RaPa(PO4)2 in C2/c by r2SCAN meta-GGA => formation energy -3.10 eV per atom
MgPt6Sb in P4/mmm by r2SCAN meta-GGA => formation energy -0.44 eV per atom
Co1 Mo1 Ru2 in No. 123 by r2SCAN meta-GGA => formation energy 0.08 eV per atom
Al1 La1 Pt2 Ti1 in No. 119 by r2SCAN meta-GGA => formation energy -1.10 eV per atom
Br1 Nd3 S8 Si2 in No. 15 by r2SCAN meta-GGA => formation energy -1.73 eV per atom
Co1 Si2 U1 in No. 63 by r2SCAN meta-GGA => formation energy -0.58 eV per atom
Ba4Bi2N in I4/mmm by r²SCAN+rVV10 => formation energy -1.03 eV per atom
Au4 Y1 Zn2 in No. 139 by r2SCAN meta-GGA => formation energy -0.55 eV per atom